Simulation summary

| crystal | space group | case | theory | remark | bond angle N-N-Ga [degrees] |
|---|---|---|---|---|---|
| monoclinic indium gallium zinc oxide | P2/m | O-site N adjacent to O-site N, Ga and Zn ordered in rows, charge +3, C1 symmetry, atom: the other of the defect's two N, with 1 N and 1 Ga as neighbours | DFT (r2SCAN) | further local modes may be missing | 100 |